Calculated properties

## Y2NiS [Cmcm]
DFT (r2SCAN) results
Ni–Ni nearest-neighbor distance: 2.46 Å
shortest Y–S bond length: 2.74 Å